{"compound": "rhombohedral Y₂Cu₇", "space_group": "#166", "method": "DFT-r2SCAN", "spectral extent of optical hyperbolicity [eV]": 0.00, "average interband ε₂ between 800 and 2500 nm": 42}
{"compound": "orthorhombic Y₆InAl₂", "space_group": "#71", "method": "DFT-r2SCAN", "spectral extent of optical hyperbolicity [eV]": 0.00, "average interband ε₂ between 800 and 2500 nm": 37}
{"compound": "Pd8SbTe2", "space_group": "C2/m", "method": "DFT-r2SCAN", "spectral extent of optical hyperbolicity [eV]": 0.00, "average interband ε₂ between 800 and 2500 nm": 30}
{"compound": "monoclinic SrCuIn", "space_group": "#11", "method": "DFT-r2SCAN", "spectral extent of optical hyperbolicity [eV]": 0.00, "average interband ε₂ between 800 and 2500 nm": 24}
{"compound": "rhombohedral SrIrAl₂", "space_group": "#160", "method": "DFT-r2SCAN", "spectral extent of optical hyperbolicity [eV]": 0.23, "average interband ε₂ between 800 and 2500 nm": 27}
{"compound": "Sc4NCl6", "space_group": "Pbam", "method": "DFT-r2SCAN", "spectral extent of optical hyperbolicity [eV]": 1.14, "average interband ε₂ between 800 and 2500 nm": 3.1}
{"compound": "tetragonal Sr₅AgGa₂", "space_group": "#140", "method": "DFT-r2SCAN", "spectral extent of optical hyperbolicity [eV]": 0.00, "average interband ε₂ between 800 and 2500 nm": 30}
{"compound": "orthorhombic YIrAl", "space_group": "#62", "method": "DFT-r2SCAN", "spectral extent of optical hyperbolicity [eV]": 0.00, "average interband ε₂ between 800 and 2500 nm": 38}
{"compound": "tetragonal CuAu₄Zn₅", "space_group": "#123", "method": "DFT-r2SCAN", "spectral extent of optical hyperbolicity [eV]": 0.00, "average interband ε₂ between 800 and 2500 nm": 23}
{"compound": "tetragonal Sc₅Mg₂Ag₂Zn", "space_group": "#127", "method": "DFT-r2SCAN", "spectral extent of optical hyperbolicity [eV]": 0.00, "average interband ε₂ between 800 and 2500 nm": 37}
{"compound": "LuAuAl", "space_group": "P-62m", "method": "DFT-r2SCAN", "spectral extent of optical hyperbolicity [eV]": 0.00, "average interband ε₂ between 800 and 2500 nm": 26}
{"compound": "NiAgIn4", "space_group": "P4/mmm", "method": "DFT-r2SCAN", "spectral extent of optical hyperbolicity [eV]": 0.00, "average interband ε₂ between 800 and 2500 nm": 29}
{"compound": "trigonal Pt₂Bi₃Te", "space_group": "#164", "method": "r²SCAN+rVV10", "spectral extent of optical hyperbolicity [eV]": 0.00, "average interband ε₂ between 800 and 2500 nm": 47}
{"compound": "orthorhombic La₃Ni₈Zn₃", "space_group": "#71", "method": "DFT-r2SCAN", "spectral extent of optical hyperbolicity [eV]": 0.00, "average interband ε₂ between 800 and 2500 nm": 38}
{"compound": "tetragonal Sr₂Cu₄Zn₃Ga", "space_group": "#115", "method": "DFT-r2SCAN", "spectral extent of optical hyperbolicity [eV]": 0.00, "average interband ε₂ between 800 and 2500 nm": 47}
{"compound": "monoclinic Sr₃CuAg", "space_group": "#12", "method": "DFT-r2SCAN", "spectral extent of optical hyperbolicity [eV]": 0.00, "average interband ε₂ between 800 and 2500 nm": 32}
{"compound": "orthorhombic Ca₂Pt₂ZnAl", "space_group": "#72", "method": "DFT-r2SCAN", "spectral extent of optical hyperbolicity [eV]": 0.00, "average interband ε₂ between 800 and 2500 nm": 29}
{"compound": "tetragonal La₂Cu₃AgSn₄", "space_group": "#115", "method": "DFT-r2SCAN", "spectral extent of optical hyperbolicity [eV]": 0.00, "average interband ε₂ between 800 and 2500 nm": 26}
{"compound": "rhombohedral SrPtAuIn", "space_group": "#160", "method": "DFT-r2SCAN", "spectral extent of optical hyperbolicity [eV]": 0.00, "average interband ε₂ between 800 and 2500 nm": 26}
{"compound": "tetragonal MnAu₄Bi", "space_group": "#123", "method": "DFT-r2SCAN", "spectral extent of optical hyperbolicity [eV]": 0.00, "average interband ε₂ between 800 and 2500 nm": 44}
{"compound": "monoclinic Mg₂Cu₂Ga₃", "space_group": "#12", "method": "DFT-r2SCAN", "spectral extent of optical hyperbolicity [eV]": 0.00, "average interband ε₂ between 800 and 2500 nm": 42}
{"compound": "LiAc2Pt4Si3", "space_group": "P-4m2", "method": "DFT-r2SCAN", "spectral extent of optical hyperbolicity [eV]": 0.00, "average interband ε₂ between 800 and 2500 nm": 34}
{"compound": "orthorhombic TaNbW", "space_group": "#63", "method": "DFT-r2SCAN", "spectral extent of optical hyperbolicity [eV]": 0.00, "average interband ε₂ between 800 and 2500 nm": 29}
{"compound": "Sr3Ir2Zn3", "space_group": "Cmcm", "method": "DFT-r2SCAN", "spectral extent of optical hyperbolicity [eV]": 0.00, "average interband ε₂ between 800 and 2500 nm": 28}